Calculated properties

Within GGA-PBEsol, Seᵢ (q = 0) in ordered Cd₀.₁₂₅Zn₀.₈₇₅Se₀.₁₂₅Te₀.₈₇₅ in P1 (32-atom supercell, referenced to the pure elements) is found to have an E_form of 1.5 eV.